* Al3B3N4P2 in P3m1: DFT-r2SCAN N(E) within ~0.4 eV of E_F 0.090 states/eV per atom
* 2H delafossite cuprous chromite, -1.5% biaxial strain in the (0001) plane: DFT-PBEsol ε_zz (z normal to the (0001) plane) 0.889 %